Calculated properties

Calculations on the aqueous half-reaction [VO(OH)(H2O)4]²⁺ + e⁻ ⇌ [VO(OH)(H2O)4]⁺ with ωB97M-V/C-PCM//B3LYP-D4 with no outer waters and a literature proton hydration energy (remark: the same calculation in ωB97M-V/SMD missed its lab check) yield a standard redox potential (vs. SHE) of 2.21 V. Calculations on the aqueous half-reaction [Fe(C5H7O2)(H2O)4]²⁺ + e⁻ ⇌ [Fe(C5H7O2)(H2O)4]⁺ (ligand, in any protonation state: acetylacetonate) with ωB97M-V/SMD//B3LYP-D4 with 12 explicit outer waters (remark: the method's mean absolute error on like measurements is 0.19 V) yield a standard redox potential (vs. SHE) of 0.77 V. With ωB97M-V/C-PCM//B3LYP-D4 with no outer waters, we obtain for the aqueous half-reaction [VOCl(OH)(H2O)2] + H2O + H⁺ + e⁻ ⇌ [VCl(OH)2(H2O)3] (remark: the same calculation in ωB97M-V/SMD missed its lab check) a standard redox potential (vs. SHE) of 0.53 V. Calculations on the aqueous half-reaction [Ce(C3H3O4)(OH)(H2O)6]²⁺ + H2O + e⁻ ⇌ [Ce(C3H2O4)(H2O)8]⁺ (ligand, in any protonation state: malonate) with PBE0-D3(BJ)/SMD//B3LYP-D4 with 12 explicit outer waters (remark: the method's mean absolute error on like measurements is 0.19 V) yield a standard redox potential (vs. SHE) of 1.71 V. With ωB97M-V/SMD//B3LYP-D4 with 12 explicit outer waters plus a DLPNO-CCSD(T) correction found without them, we obtain for the aqueous half-reaction [Sn(OH)(H2O)5]³⁺ + 2 e⁻ ⇌ [Sn(OH)(H2O)3]⁺ + 2 H2O (remark: the method's mean absolute error on like measurements is 0.09 V) a standard redox potential (vs. SHE) of 0.15 V. Calculations on the aqueous half-reaction [Ir(OH)5(H2O)]⁻ + e⁻ ⇌ [Ir(OH)5(H2O)]²⁻ with PBE0-D3(BJ)/SMD//B3LYP-D4 with no outer waters and a literature proton hydration energy (remark: the same calculation in ωB97M-V/SMD missed its lab check; the method's mean absolute error on like measurements is 0.38 V) yield a standard redox potential (vs. SHE) of -0.80 V. Calculations on the aqueous half-reaction [MnO4]⁻ + H⁺ + e⁻ ⇌ [MnO3(OH)]⁻ with LC-ωPBE-D3(BJ)/SMD//B3LYP-D4 with no outer waters (remark: the same calculation in ωB97M-V/SMD missed its lab check; the method's mean absolute error on like measurements is 0.44 V) yield a standard redox potential (vs. SHE) of 1.63 V. With PBE0-D3(BJ)/SMD//B3LYP-D4 with 12 explicit outer waters, we obtain for the aqueous half-reaction [MoO3(OH)]⁻ + H2O + H⁺ + e⁻ ⇌ [MoO(OH)4]⁻ (remark: the method's mean absolute error on like measurements is 0.19 V) a standard redox potential (vs. SHE) of -0.20 V. With ωB97M-V/SMD//B3LYP-D4 with no outer waters, we obtain for the aqueous half-reaction [WO2(OH)2(H2O)2] + H⁺ + e⁻ ⇌ [WO(OH)3(H2O)2] (remark: this method missed its lab check; the method's mean absolute error on like measurements is 0.49 V) a standard redox potential (vs. SHE) of -0.49 V. With LC-ωPBE-D3(BJ)/SMD//B3LYP-D4 with no outer waters and a literature proton hydration energy, we obtain for the one-electron reduction of [RuF3(H2O)3]⁺ to [RuF3(H2O)3] in aqueous solution (remark: the same calculation in ωB97M-V/SMD missed its lab check; the method's mean absolute error on like measurements is 0.44 V) a standard redox potential (vs. SHE) of 1.13 V. Calculations on the aqueous half-reaction [MoO2F4]²⁻ + H⁺ + e⁻ ⇌ [MoOF4(OH)]²⁻ with PBE0-D3(BJ)/SMD//B3LYP-D4 with no outer waters (remark: the same calculation in ωB97M-V/SMD missed its lab check; the method's mean absolute error on like measurements is 0.38 V) yield a standard redox potential (vs. SHE) of 0.20 V. Calculations on the aqueous half-reaction [VOCl(OH)(H2O)3]⁺ + e⁻ ⇌ [VOCl(OH)(H2O)2] + H2O with ωB97M-V/SMD//B3LYP-D4 with no outer waters and a literature proton hydration energy (remark: this method missed its lab check; the method's mean absolute error on like measurements is 0.49 V) yield a standard redox potential (vs. SHE) of 1.66 V. With r2SCAN-D4/SMD//B3LYP-D4 with no outer waters, we obtain for the aqueous half-reaction [RuO2F(OH)2]⁻ + H2O + 2 H⁺ + 2 e⁻ ⇌ [RuF(OH)4(H2O)]⁻ (remark: the same calculation in ωB97M-V/SMD missed its lab check; the method's mean absolute error on like measurements is 0.26 V; a closed shell was kept, though an open one is lower) a standard redox potential (vs. SHE) of 0.64 V. Calculations on the aqueous half-reaction [WO(OH)2(H2O)3]²⁺ + H⁺ + e⁻ ⇌ [WO(OH)(H2O)4]²⁺ with PBE0-D3(BJ)/SMD//B3LYP-D4 with 12 explicit outer waters (remark: the method's mean absolute error on like measurements is 0.19 V) yield a standard redox potential (vs. SHE) of -0.07 V. With r2SCAN-D4/SMD//B3LYP-D4 with 12 explicit outer waters, we obtain for the aqueous half-reaction [Cu(C4H4O6)(H2O)3] + e⁻ ⇌ [Cu(C4H4O6)(H2O)2]⁻ + H2O (ligand, in any protonation state: L-tartrate) (remark: the method's mean absolute error on like measurements is 0.30 V) a standard redox potential (vs. SHE) of -0.36 V. With PBE0-D3(BJ)/SMD//B3LYP-D4 with 12 explicit outer waters, we obtain for the aqueous half-reaction [WO(OH)3(H2O)2] + H⁺ + e⁻ ⇌ [W(OH)4(H2O)2] (remark: the method's mean absolute error on like measurements is 0.19 V) a standard redox potential (vs. SHE) of -0.87 V. With r2SCAN-D4/SMD//B3LYP-D4 with no outer waters and a literature proton hydration energy, we obtain for the aqueous half-reaction [Ru(NH2OH)(H2O)5]³⁺ + e⁻ ⇌ [Ru(NH2OH)(H2O)5]²⁺ (ligand, in any protonation state: hydroxylamine) (remark: the same calculation in ωB97M-V/SMD missed its lab check; the method's mean absolute error on like measurements is 0.26 V) a standard redox potential (vs. SHE) of 0.50 V. Calculations on the aqueous half-reaction [PtCl2(OH)2(H2O)2] + 2 H⁺ + 2 e⁻ ⇌ [PtCl2(H2O)2] + 2 H2O with DLPNO-CCSD(T)/CBS//B3LYP-D4 plus ωB97M-V/SMD solvation with no outer waters (remark: the same calculation in ωB97M-V/SMD missed its lab check; the method's mean absolute error on like measurements is 0.29 V) yield a standard redox potential (vs. SHE) of 1.21 V. Calculations on the aqueous half-reaction [SeO4]²⁻ + 2 H⁺ + 2 e⁻ ⇌ [SeO3]²⁻ + H2O with LC-ωPBE-D3(BJ)/SMD//B3LYP-D4 with no outer waters (remark: the same calculation in ωB97M-V/SMD missed its lab check; the method's mean absolute error on like measurements is 0.44 V) yield a standard redox potential (vs. SHE) of 0.55 V. With ωB97M-V/C-PCM//B3LYP-D4 with no outer waters and a literature proton hydration energy, we obtain for the aqueous half-reaction [RuO4] + e⁻ ⇌ [RuO4]⁻ (remark: the same calculation in ωB97M-V/SMD missed its lab check) a standard redox potential (vs. SHE) of 1.53 V. With DLPNO-CCSD(T)/CBS//B3LYP-D4 plus ωB97M-V/SMD solvation with no outer waters and a literature proton hydration energy, we obtain for the aqueous half-reaction [SnF(H2O)5]³⁺ + 2 e⁻ ⇌ [SnF(H2O)3]⁺ + 2 H2O (remark: the same calculation in ωB97M-V/SMD missed its lab check; the method's mean absolute error on like measurements is 0.29 V) a standard redox potential (vs. SHE) of 1.06 V. With PBE0-D3(BJ)/SMD//B3LYP-D4 with 12 explicit outer waters, we obtain for the one-electron reduction of [VOF2(H2O)3]⁺ to [VOF2(H2O)3] in aqueous solution (remark: the method's mean absolute error on like measurements is 0.19 V) a standard redox potential (vs. SHE) of 1.23 V. With ωB97M-V/C-PCM//B3LYP-D4 with no outer waters, we obtain for the aqueous half-reaction [Cr(OH)2(H2O)4]⁺ + H⁺ + e⁻ ⇌ [Cr(OH)(H2O)4]⁺ + H2O (remark: the same calculation in ωB97M-V/SMD missed its lab check) a standard redox potential (vs. SHE) of -0.09 V. Calculations on the aqueous half-reaction [Fe(OH)3(H2O)3] + H⁺ + e⁻ ⇌ [Fe(OH)2(H2O)3] + H2O with PBE0-D3(BJ)/SMD//B3LYP-D4 with no outer waters (remark: the same calculation in ωB97M-V/SMD missed its lab check; the method's mean absolute error on like measurements is 0.38 V) yield a standard redox potential (vs. SHE) of 0.66 V. With DLPNO-CCSD(T)/CBS//B3LYP-D4 plus ωB97M-V/SMD solvation with no outer waters and a literature proton hydration energy, we obtain for the aqueous half-reaction [Sn(H2O)6]⁴⁺ + 2 e⁻ ⇌ [Sn(H2O)5]²⁺ + H2O (remark: the same calculation in ωB97M-V/SMD missed its lab check; the method's mean absolute error on like measurements is 0.29 V) a standard redox potential (vs. SHE) of 1.35 V. Calculations on the aqueous half-reaction [Cu(C5H7NO4)(H2O)3] + e⁻ ⇌ [Cu(C5H7NO4)(H2O)]⁻ + 2 H2O (ligand, in any protonation state: L-glutamate) with r2SCAN-D4/SMD//B3LYP-D4 with 12 explicit outer waters (remark: the method's mean absolute error on like measurements is 0.30 V) yield a standard redox potential (vs. SHE) of -0.06 V. With r2SCAN-D4/SMD//B3LYP-D4 with no outer waters, we obtain for the aqueous half-reaction [Mo(OH)4(H2O)2] + H⁺ + e⁻ ⇌ [Mo(OH)3(H2O)3] (remark: the same calculation in ωB97M-V/SMD missed its lab check; the method's mean absolute error on like measurements is 0.26 V) a standard redox potential (vs. SHE) of -0.78 V. With ωB97M-V/SMD//B3LYP-D4 with 12 explicit outer waters, we obtain for the aqueous half-reaction [Cu(C2O4)(H2O)4] + e⁻ ⇌ [Cu(C2O4)(H2O)]⁻ + 3 H2O (ligand, in any protonation state: oxalate) (remark: the method's mean absolute error on like measurements is 0.19 V) a standard redox potential (vs. SHE) of -0.22 V. Calculations on the aqueous half-reaction [CrO2F4]²⁻ + 3 H⁺ + 3 e⁻ ⇌ [CrF4(OH)(H2O)]²⁻ with ωB97M-V/SMD//B3LYP-D4 with no outer waters (remark: this method missed its lab check; the method's mean absolute error on like measurements is 0.49 V) yield a standard redox potential (vs. SHE) of 1.92 V. With ωB97M-V/SMD//B3LYP-D4 with 12 explicit outer waters, we obtain for the aqueous half-reaction [VO2Cl(H2O)3] + e⁻ ⇌ [VOCl(OH)2(H2O)]⁻ + H2O (remark: the method's mean absolute error on like measurements is 0.19 V) a standard redox potential (vs. SHE) of 0.94 V. With PBE0-D3(BJ)/SMD//B3LYP-D4 with no outer waters, we obtain for the aqueous half-reaction [MoO3F2(H2O)]²⁻ + H⁺ + e⁻ ⇌ [MoOF2(OH)3]²⁻ (remark: the same calculation in ωB97M-V/SMD missed its lab check; the method's mean absolute error on like measurements is 0.38 V) a standard redox potential (vs. SHE) of -0.02 V. Calculations on the aqueous half-reaction [Sn(H2PO4)(OH)3(H2O)2] + 2 e⁻ ⇌ [Sn(HPO4)(OH)2]²⁻ + 3 H2O (ligand, in any protonation state: phosphate) with DLPNO-CCSD(T)/CBS//B3LYP-D4 plus ωB97M-V/SMD solvation with no outer waters and a literature proton hydration energy (remark: the same calculation in ωB97M-V/SMD missed its lab check; the method's mean absolute error on like measurements is 0.29 V) yield a standard redox potential (vs. SHE) of -0.10 V.